Simulation summary

WC predicts that a free-standing 2D crystal of Ga$_4$In$_2$SSe$_3$Te$_2$ (remark: doubtful: it includes the strain energy of another functional's geometry) has a ΔE$_{mix}$ vs. isostructural 2D In$_6$Se$_3$Te$_2$S and 2D Ga$_6$Se$_3$Te$_2$S of 5.719 meV atom⁻¹. WC gives a free-standing 2D crystal of GaIn$_5$SSe$_3$Te$_2$ (remark: doubtful: it includes the strain energy of another functional's geometry) a ΔE$_{mix}$ vs. isostructural 2D In$_6$Se$_3$Te$_2$S and 2D Ga$_6$Se$_3$Te$_2$S of 1.313 meV atom⁻¹.